Computed values

[HISS] Sc₆As₅Se (C2/m): computed energy gap = 0.00 eV
[DFT-r2SCAN] Ag₃CuIn₄Te₈ (P4̄), As atom occupying a Te lattice site (AsTe) (next to 1 Ag, 1 Cu and 2 In), 1 out of 16: computed widest band gap in the vicinity of the Fermi level = 0.432 eV, computed electronic gap between occupied and empty levels = 0.000 eV